Computed values

LiNbO3-type magnesium metastannate, electron carriers
functional: r²SCAN with spin–orbit coupling
900 K Seebeck coefficient when doped to 1e+18 carriers per cubic centimeter: -494 uV/K
900 K Seebeck coefficient when doped to 1e+19 carriers per cubic centimeter: -299 uV/K
900 K Seebeck coefficient when doped to 1e+20 carriers per cubic centimeter: -126 uV/K

dolomite-type barium titanium borate (space group R-3, no. 148), holes in the valence band
functional: r²SCAN with spin–orbit coupling
900 K Seebeck coefficient when doped to 1e+18 carriers per cubic centimeter: 771 uV/K
900 K Seebeck coefficient when doped to 1e+19 carriers per cubic centimeter: 572 uV/K
900 K Seebeck coefficient when doped to 1e+20 carriers per cubic centimeter: 375 uV/K
900 K Seebeck coefficient when doped to 1e+21 carriers per cubic centimeter: 183 uV/K

tetragonal Cu2BeSiSe4 (space group I-42m, no. 121), electron carriers
functional: r²SCAN with spin–orbit coupling
remark: The undoped crystal's own electrons and holes change the coefficient by 10 μV/K or more up to 10¹⁸ per cm³ at 900 K, and the second set's often at heavier doping and lower temperature too. Those values hang on the gap, and on giving electrons and holes the same relaxation time. r2SCAN usually makes a gap too narrow. HSE06 gives these bands a gap of 1.63 eV
900 K Seebeck coefficient when doped to 1e+18 carriers per cubic centimeter: -558 uV/K
900 K Seebeck coefficient when doped to 1e+19 carriers per cubic centimeter: -423 uV/K
900 K Seebeck coefficient when doped to 1e+20 carriers per cubic centimeter: -238 uV/K
900 K Seebeck coefficient when doped to 1e+21 carriers per cubic centimeter: -117 uV/K

tetragonal CsAl(NH2)4 (space group P4/n, no. 85), electron carriers
functional: HSE06 with spin–orbit coupling
900 K Seebeck coefficient when doped to 1e+18 carriers per cubic centimeter: -522 uV/K
900 K Seebeck coefficient when doped to 1e+19 carriers per cubic centimeter: -325 uV/K
900 K Seebeck coefficient when doped to 1e+20 carriers per cubic centimeter: -146 uV/K

monoclinic rubidium pentahydrogen bis(phosphate) (space group C2/c, no. 15), electron carriers
functional: r²SCAN with spin–orbit coupling
900 K Seebeck coefficient when doped to 1e+18 carriers per cubic centimeter: -551 uV/K
900 K Seebeck coefficient when doped to 1e+19 carriers per cubic centimeter: -354 uV/K
900 K Seebeck coefficient when doped to 1e+20 carriers per cubic centimeter: -170 uV/K

YZnPO (space group R-3m), electrons
functional: r²SCAN with spin–orbit coupling
900 K Seebeck coefficient when doped to 1e+18 carriers per cubic centimeter: -745 uV/K
900 K Seebeck coefficient when doped to 1e+19 carriers per cubic centimeter: -547 uV/K
900 K Seebeck coefficient when doped to 1e+20 carriers per cubic centimeter: -349 uV/K
900 K Seebeck coefficient when doped to 1e+21 carriers per cubic centimeter: -157 uV/K

ZnIr2S4 (space group Fd-3m), holes
functional: r²SCAN with spin–orbit coupling
remark: The undoped crystal's own electrons and holes change the coefficient by 10 μV/K or more up to 10¹⁸ per cm³ at 900 K, and the second set's often at heavier doping and lower temperature too. Those values hang on the gap, and on giving electrons and holes the same relaxation time. r2SCAN usually makes a gap too narrow. HSE06 gives these bands a gap of 2.13 eV
900 K Seebeck coefficient when doped to 1e+18 carriers per cubic centimeter: 606 uV/K
900 K Seebeck coefficient when doped to 1e+19 carriers per cubic centimeter: 620 uV/K
900 K Seebeck coefficient when doped to 1e+20 carriers per cubic centimeter: 424 uV/K
900 K Seebeck coefficient when doped to 1e+21 carriers per cubic centimeter: 223 uV/K

orthorhombic Cs(NH3)NH2 (space group Pnma, no. 62), holes in the valence band
functional: HSE06 with spin–orbit coupling
remark: The holes are so heavy that they may hop rather than move in bands, which the calculation assumes
900 K Seebeck coefficient when doped to 1e+18 carriers per cubic centimeter: 836 uV/K
900 K Seebeck coefficient when doped to 1e+19 carriers per cubic centimeter: 638 uV/K
900 K Seebeck coefficient when doped to 1e+20 carriers per cubic centimeter: 439 uV/K
900 K Seebeck coefficient when doped to 1e+21 carriers per cubic centimeter: 238 uV/K